We ran r2SCAN+rVV10 on an antipolar Pbca Hf0.5Zr0.5O2 (211) slab in vacuum (5 cation layers) (indexed on a 10.0 × 5.2 × 5.1 Å cell, Hf and Zr in alternate planes, at -1.5% biaxial strain, bare) (remark: not checked against measurements) and found that its ⟨dM–O⟩ for μ_2-O at the lower-E_vac surface is 1.99 Å, its Bader charge averaged over O sites bound to 2 cations on the face of lower vacuum level is -1.26 e, its ⟨dM–O⟩ for μ_3-O at the lower-E_vac surface is 2.14 Å, its Bader charge averaged over O sites bound to 3 cations on the face of lower vacuum level is -1.33 e, its ⟨dM–O⟩ for μ_4-O at the lower-E_vac surface is 2.17 Å and its Bader charge averaged over O sites bound to 4 cations on the face of lower vacuum level is -1.34 e. We ran r2SCAN+rVV10 on an unsupported (011) nanosheet comprising 6 cationic layers of orthorhombic Pca21-ZrO2 (polar axis c, with 3 H2O taken up on each face and 1 × (H⁺ taken off on the positive face and H⁺ added on the negative face) per 38 Å² cell) (remark: not checked against measurements) and found that its average M–O_2c bond length on the positive polar face is 2.01 Å and its mean QTAIM charge of O with 2 nearest-neighbour cations at the polarisation's positive face is -1.28 e. When a free-standing (111) slab of nonpolar orthorhombic (Pbcn) HfO2 with 5 cation layers (indexed on a 4.9 × 5.7 × 5.2 Å cell, at -1.5% biaxial strain, bare) is calculated with r2SCAN+rVV10 (remark: not checked against measurements; it may have no barrier to the lower form; only metastable), the average metal–oxygen bond distance for O bonded to 2 cations on the side with the higher vacuum level is 2.00 Å, the average net Bader charge of O with 2 cation neighbors at the face with the higher E_vac is -1.27 e, the average metal–oxygen bond distance for O bonded to 3 cations on the side with the higher vacuum level is 2.12 Å, the average net Bader charge of O with 3 cation neighbors at the face with the higher E_vac is -1.32 e, the average metal–oxygen bond distance for O bonded to 4 cations on the side with the higher vacuum level is 2.26 Å and the average net Bader charge of O with 4 cation neighbors at the face with the higher E_vac is -1.40 e.